Calculated properties

With rev-vdW-DF2//r2SCAN+rVV10, we obtain for the reaction O-H* + HfCp2Cl2 → O-Hf(C5H5)2Cl* + HCl (HfCp2Cl2 = dichlorobis(cyclopentadienyl)hafnium) at a full inhibitor layer of bis(dimethylamino)dimethylsilane (bound by SiMe2(NMe2)2 + H* → SiC4H12N* + C2H7N; 2.1 per nm²) on amorphous SiO$_2$ surface bearing 4.1 OH groups per nm² (1.45 nm² of surface per supercell) (remark: not checked against measurements; an unconfirmed saddle; one patch of a glass that a learned potential made; the slab has a lower form) an E$_{TS}$ − E(separated reactants) of 1.07 eV, an E$_a$ from the adsorbed state of 1.88 eV and an E$_{TS}$(inhibited) − E$_{TS}$(uninhibited), each at its best site of 1.36 eV. Calculations on HF decomposition (HF* → F* + H*) over O-modified Ru(0001) with 9.8 O adatoms per nm² (slab area 1.02 × 10⁻¹⁴ cm² per cell) with RPBE//rev-vdW-DF2 (remark: not checked against measurements) yield a ΔE of reaction with adsorbates at infinite separation of 0.27 eV. Calculations on the second transition state in the aqueous cleavage of the Si-O bond of Si(OSiH3)2(NH2)-OSiH3 (a cluster model of silicon oxynitride) by water (helped by H3PO4) (3 further explicit waters, etchant at 1 mol/L, associative path; at this point: H transfer) with B3LYP-D4/C-PCM yield a Si(central)–O(leaving) bond length of 1.653 Å and a magnitude of the imaginary wavenumber of 620 cm⁻¹. With optB88-vdW//r2SCAN+rVV10, we obtain for the reaction O-[C3H9Si]* + Hf(NMe2)4 → O-Hf(NMe2)3* + [C3H9Si]NMe2 (Hf(NMe2)4 = tetrakis(dimethylamido)hafnium) at a full inhibitor layer of (dimethylamino)trimethylsilane (bound by SiMe3(NMe2) + H* → SiC3H9* + C2H7N; 2.5 per nm²), less one molecule per cell, on amorphous HfO$_2$ surface bearing 6.7 OH groups per nm² (1.19 nm² of surface per supercell) (remark: not checked against measurements; from a constrained structure, not a true saddle; one patch of a glass that a learned potential made; other bonds change too) an E$_{TS}$ − E(separated reactants) of 0.23 eV and an E$_a$ from the adsorbed state of 1.55 eV.